single-layer SnS-type Pb2SSe with upper Pb/S and lower Pb/Se atoms (initialized with a polar distortion and relaxed) was studied in r2SCAN+rVV10 (remark: not checked against measurements), where its effective charge of a metal atom over its polar displacement equals 4.4 e.